First-principles data

a freestanding HfO2 membrane with (100) faces and 6 cation layers, derived from the polar oIII polymorph (Pca2_1) (polar axis c, with 3 H2O taken up on each face per 25 Å² cell) was studied in r2SCAN+rVV10 (remark: not checked against measurements; some molecules are loosely bound and turn easily; sensitive to the arrangement of H), where its magnitude of the difference between its faces' vacuum levels equals 0.04 eV and its change in ionisation energy from the bare film (from the bulk band edge, mean of both faces) equals -1.62 eV.

Within HSE06 on r2SCAN+rVV10 geometries, a free-standing (001) slab of monoclinic (P21/c) ZrO2 with 6 cation layers (with 2 HF taken up on each face per 27 Å² cell) (remark: not checked against measurements; sensitive to the arrangement of H) is found to have a magnitude of the difference between its faces' vacuum levels of 0.00 eV and a change in ionisation energy from the bare film (from the bulk band edge, mean of both faces) of -0.22 eV.